ωB97M(2)//PBE0-D3(BJ) predicts that the gas-phase reaction InCl2(NEt2) → InCl2(NHEt) + C2H4 (remark: not checked against measurements) has a molar enthalpy of reaction, Δ_rH_m, at 298 K of 79.7 kJ/mol.